Computed values

1. MgBaTe2 (space group Pnma): r2SCAN+rVV10 nearest-neighbour bond length d(Mg–Te) 2.79 angstrom, nearest-neighbour bond length d(Ba–Te) 3.45 angstrom
2. stibioclaudetite (SbAsO3): r2SCAN+rVV10 nearest-neighbour bond length d(As–O) 1.78 angstrom, nearest-neighbour bond length d(Sb–O) 1.99 angstrom
3. Mn2SrAs2 (space group I4/mmm): DFT-r2SCAN nearest-neighbour bond length d(Mn–As) 2.54 angstrom, nearest-neighbour bond length d(Sr–As) 3.38 angstrom
4. BaAsF7 (space group P-1): DFT-r2SCAN nearest-neighbour bond length d(As–F) 1.73 angstrom, nearest-neighbour bond length d(Ba–F) 2.54 angstrom
5. GaScO3 (space group P63/mmc): DFT-r2SCAN nearest-neighbour bond length d(Ga–O) 1.90 angstrom, nearest-neighbour bond length d(Sc–O) 2.14 angstrom
6. WLa2BaO7 (space group P21/c): DFT-r2SCAN nearest-neighbour bond length d(W–O) 1.89 angstrom, nearest-neighbour bond length d(La–O) 2.35 angstrom, nearest-neighbour bond length d(Ba–O) 2.65 angstrom
7. Pd3CaO4 (space group Pm-3n): DFT-r2SCAN nearest-neighbour bond length d(Pd–O) 2.04 angstrom, nearest-neighbour bond length d(Ca–O) 2.49 angstrom
8. ordered In0.5Ga0.5Cl2 (space group Pnma): r2SCAN+rVV10 nearest-neighbour bond length d(Ga–Cl) 2.17 angstrom, nearest-neighbour bond length d(In–Cl) 3.12 angstrom
9. Ba4SbPO (space group I4mm): r2SCAN+rVV10 nearest-neighbour bond length d(Ba–O) 2.55 angstrom, nearest-neighbour bond length d(Ba–P) 3.20 angstrom, nearest-neighbour bond length d(Ba–Sb) 3.51 angstrom
10. In2FeBiO6 (space group R3): r2SCAN+U nearest-neighbour bond length d(Fe–O) 2.03 angstrom, nearest-neighbour bond length d(In–O) 2.12 angstrom, nearest-neighbour bond length d(Bi–O) 2.27 angstrom
11. Al4Gd4O11 (space group Pm): DFT-r2SCAN nearest-neighbour bond length d(Al–O) 1.88 angstrom, nearest-neighbour bond length d(Gd–O) 2.30 angstrom
12. CrLi5Cl8 (space group Cmmm): r2SCAN+U nearest-neighbour bond length d(Cr–Cl) 2.36 angstrom, nearest-neighbour bond length d(Li–Cl) 2.47 angstrom